Within transition-state theory on rev-vdW-DF2//r2SCAN+rVV10, the reaction O-H* + butanal → O-(butanal·H)* on amorphous HfO₂ with 6.7 OH/nm² (1.19 nm² slab cell, gas phase at 10 Pa) (remark: this method missed its lab check on sticking probabilities; one patch of a glass that a learned potential made; other bonds change too; with estimated vibrations) is found to have a log10 of the rate constant from the adsorbed state in s⁻¹ at 250 °C of 5.6.

An O atom (bonded to 2 Ga and 1 Zn; 3.62 Å from the defect) at interstitial H (charge +1; as a hydroxyl; nearest metals Zn at 2.4 Å, Ga at 2.5 Å, In at 2.7 Å, Zn at 2.8 Å and Ga at 3.1 Å) in amorphous phase of In-Ga-Zn-O with 2:1:1 cation stoichiometry was studied in DFT (r2SCAN) (remark: not checked against measurements; a learned potential made the glass; without the cell's charged background, about 0.2 eV higher per unit of positive charge; with the core hole its sign may differ), where its initial-state O 1s core-level binding energy shift relative to the O average in the defect-free film equals 0.54 eV and its defect-induced initial-state shift in the O 1s binding energy of the same atom equals 0.03 eV.

the Si-O• defect near the SiO₂/Si(001) interface in interface model 2 (3.4 Å into the amorphous SiO2 from interface 2, total charge 0, reaction: O-H + H′2 → O-H′ + HH′) was studied in RPBE (remark: one path at one site in one model; the same calculation in HSE06 missed its lab check), where its ΔEIS relative to a lone neutral passivated DB and H₂ gas equals 0.72 eV, its ΔETS relative to a lone neutral passivated DB and H₂ gas equals 3.16 eV and its E_final − [E(isolated neutral passivated site) + E(H₂, gas)] equals 0.68 eV.

SiBr2Cl adsorbed on Mo/Si-terminated tetragonal MoSi2(110) was studied in optB88-vdW//rev-vdW-DF2 (remark: the same calculation in rev-vdW-DF2 missed its lab check), where its formation energy relative to HCl(g), SiH₄(g), HBr(g) and H₂(g) equals -4.49 eV.